First-principles data

Compound  System  Functional  Remark  Result
the aqueous cleavage of the Si-Si bond of Si(OH)F-Si on an edge of a ten-atom cage cut from silicon and capped with H, as on a (100) face (a cluster model of silicon) by OH⁻ with N(CH3)4⁺  3 further explicit waters, etchant at 1 mol/L, its parts already together, associative path  r2SCAN-D4/SMD//B3LYP-D4  this method missed its lab check  overall free-energy barrier ΔG‡ (25 °C, largest climb from the reactants or any earlier minimum) 52.7 kJ/mol; lg(k/s⁻¹) per bond from Eyring theory at 25 °C and c(preassociated etchant) = 1 mol/L 3.6
Si-O bond of Si(OH)3-OC2H5 (model cluster of deposited SiO2) cleaved in water by the OH⁻ ion  explicit solvation by 3 further H2O, 1 mol dm⁻³ etchant, by an associative mechanism  ωB97M-V/SMD//B3LYP-D4  this method missed its lab check  overall free-energy barrier ΔG‡ (25 °C, largest climb from the reactants or any earlier minimum) 48.3 kJ/mol; log₁₀(k_TST/s⁻¹) per bond (25 °C, [etchant] = 1 M) 4.3; log10 of the bimolecular Eyring rate constant per bond (L mol⁻¹ s⁻¹, 25 °C, dilute limit) 6.0
Ge–Ge bond scission in GeH2(OH)-GeH3 (Ge cluster model) by aqueous HF2⁻ in the presence of NH4⁺  1 M pre-complexed etchant, +3 explicit H2O, associative route, alternative to the lowest route found  LC-ωPBE-D3(BJ)/SMD//B3LYP-D4  this method missed its lab check; rough, as a constrained structure stands in for a saddle; ωB97M-V's barriers for Ge and SiGe are far above those from measured etch rates  overall free-energy barrier ΔG‡ (25 °C, largest climb from the reactants or any earlier minimum) 150.4 kJ/mol
Si–N bond cleavage in the silicon nitride cluster model Si(OH)3-NH2 by F⁻ with NH4⁺ in aqueous solution  1 M pre-complexed etchant, +3 explicit H2O, associative route, alternative to the lowest route found  ωB97M-V/C-PCM//B3LYP-D4  this method missed its lab check; ωB97M-V's Si-N barriers are far below those from measured etch rates  overall free-energy barrier ΔG‡ (25 °C, largest climb from the reactants or any earlier minimum) 40.8 kJ/mol
Ga-N bond cleavage of Ga(OH)F(H2O)-NHGa(OH)2(H2O) by aqueous H2O2 on a path conserving the O-O bond of H2O2, with Ga(OH)F(H2O)-NHGa(OH)2(H2O) a cluster model of GaN  extra explicit waters: 3, etchant: 1 M, path: new group binds to the metal first  ωB97M-V/SMD//B3LYP-D4  this method missed its lab check; the metal has fewer neighbors than in many solids, so may react far more easily than its film; the metal may hold too few waters; ωB97M-V's barriers on metals are below measured ones; forms with a further bridge, which can be much lower, were left out  overall free-energy barrier ΔG‡ (25 °C, largest climb from the reactants or any earlier minimum) 67.3 kJ/mol; log₁₀(k_TST/s⁻¹) per bond (25 °C, [etchant] = 1 M) 1.0
reaction of NH2OH, via its O atom, with the TiO2 cluster model Ti(OH)3-OTi(OH)3 that breaks the Ti–O bond in aqueous solution  extra explicit waters: 3, etchant: 1 M, path: new group binds to the metal first  PBE0-D3(BJ)/SMD//B3LYP-D4  this method missed its lab check; the metal has fewer neighbors than in many solids, so may react far more easily than its film; the metal may hold too few waters; ωB97M-V's barriers on metals are below measured ones; forms with a further bridge, which can be much lower, were left out  overall free-energy barrier ΔG‡ (25 °C, largest climb from the reactants or any earlier minimum) 46.5 kJ/mol; log₁₀(k_TST/s⁻¹) per bond (25 °C, [etchant] = 1 M) 4.6
wet-chemical oxidation of the Si-H bond in SiH2(OH)-H with an aqueous H2O2 solution  +3 explicit H₂O, c(etchant) = 1 mol/L, stepwise oxidation, alternative to the most favorable path found  r2SCAN-D4/SMD//B3LYP-D4  this method missed its lab check  overall free-energy barrier ΔG‡ (25 °C, largest climb from the reactants or any earlier minimum) 70.5 kJ/mol
attack of HF(aq) that breaks the Si–N bond of SiF3-N(SiH3)2 (a cluster representing silicon nitride)  explicit solvation by 2 further H2O, 1 mol dm⁻³ etchant, by an associative mechanism  PBE0-D3(BJ)/SMD//B3LYP-D4  this method missed its lab check; ωB97M-V's Si-N barriers are far below those from measured etch rates  overall free-energy barrier ΔG‡ (25 °C, largest climb from the reactants or any earlier minimum) 36.2 kJ/mol; log₁₀(k_TST/s⁻¹) per bond (25 °C, [etchant] = 1 M) 6.4
aqueous-phase reaction of NH2O⁻ with GeH2(OH)-GeH3 (Ge cluster model) that breaks the Ge-Ge bond  explicit solvation by 3 further H2O, 1 mol dm⁻³ etchant, by an associative mechanism  r2SCAN-D4/SMD//B3LYP-D4  this method missed its lab check; ωB97M-V's barriers for Ge and SiGe are far above those from measured etch rates  overall free-energy barrier ΔG‡ (25 °C, largest climb from the reactants or any earlier minimum) 64.9 kJ/mol; log₁₀(k_TST/s⁻¹) per bond (25 °C, [etchant] = 1 M) 1.4
aqueous cleavage of the Hf-N bond of Hf(NH2)3-NHHf(NH2)3 (a cluster model of a nitrogen-rich nitride of Hf) by HF2⁻  microsolvated by 3 additional H2O, etchant at 1 M, associative route (new group binds the metal first), not the lowest identified  ωB97M-V/C-PCM//B3LYP-D4  this method missed its lab check; the metal has fewer neighbors than in many solids, so may react far more easily than its film; the metal may hold too few waters; ωB97M-V's barriers on metals are below measured ones; forms with a further bridge, which can be much lower, were left out  overall free-energy barrier ΔG‡ (25 °C, largest climb from the reactants or any earlier minimum) 69.0 kJ/mol
the aqueous oxidation of the Ge-Si bond of GeH2(SiH3)-SiH3 (a cluster model of SiGe) by H2O2  1 further explicit water, etchant at 1 mol/L, multistep oxidation  PBE0-D3(BJ)/SMD//B3LYP-D4  this method missed its lab check; ωB97M-V's barriers for Ge and SiGe are far above those from measured etch rates  overall free-energy barrier ΔG‡ (25 °C, largest climb from the reactants or any earlier minimum) 141.3 kJ/mol; log₁₀(k_TST/s⁻¹) per bond (25 °C, [etchant] = 1 M) -12.0
breaking of the Si-C bond by H2O attack on Si(OH)3-CH3 (a molecular model of low-k organosilicate) in aqueous media  microsolvated by 6 additional waters, in pure water, direct adduct-free channel, not the lowest channel located  LC-ωPBE-D3(BJ)/SMD//B3LYP-D4  this method missed its lab check  overall free-energy barrier ΔG‡ (25 °C, largest climb from the reactants or any earlier minimum) 210.0 kJ/mol
H2O2 oxidation of the Si–H bond of the Si model cluster Si(SiH3)3–H in water  2 additional explicit water molecules, 1 M etchant, single-step oxidation, alternative to the lowest pathway found  r2SCAN-D4/SMD//B3LYP-D4  this method missed its lab check; a closed shell was kept, though an open one is lower  overall free-energy barrier ΔG‡ (25 °C, largest climb from the reactants or any earlier minimum) 96.1 kJ/mol
wet-etch step in which HF in water breaks the Mo-O bond of the MoO3 cluster model MoO2(OH)-OMoO2OH  no additional explicit H2O molecules, 1 mol/L etchant, path in which the incoming group first binds to the metal  LC-ωPBE-D3(BJ)/SMD//B3LYP-D4  this method missed its lab check; the metal has fewer neighbors than in many solids, so may react far more easily than its film; the metal may hold too few waters; ωB97M-V's barriers on metals are below measured ones; forms with a further bridge, which can be much lower, were left out  overall free-energy barrier ΔG‡ (25 °C, largest climb from the reactants or any earlier minimum) 42.3 kJ/mol; log₁₀(k_TST/s⁻¹) per bond (25 °C, [etchant] = 1 M) 5.4
cleavage of the Si-O bond of Si(CH3)2-O by HF in aqueous solution, ring Si(CH3)2O(SiH2O) (cluster model of a low-k organosilicate)  explicit solvation by 3 further H2O, 1 mol dm⁻³ etchant, by an associative mechanism  DLPNO-CCSD(T)/CBS//B3LYP-D4 plus ωB97M-V/SMD solvation  this method missed its lab check; a structure keeps a stray imaginary mode  overall free-energy barrier ΔG‡ (25 °C, largest climb from the reactants or any earlier minimum) 43.2 kJ/mol; log₁₀(k_TST/s⁻¹) per bond (25 °C, [etchant] = 1 M) 5.2
F⁻ attack, with NH4⁺, on the Si-Si bond of SiF2-Si in water, at an edge site of a ten-atom Si cluster capped with H that models a Si(100) surface  1 M pre-complexed etchant, +3 explicit H2O, associative route, alternative to the lowest route found  r2SCAN-D4/SMD//B3LYP-D4  this method missed its lab check; rough, as a constrained structure stands in for a saddle  overall free-energy barrier ΔG‡ (25 °C, largest climb from the reactants or any earlier minimum) 45.2 kJ/mol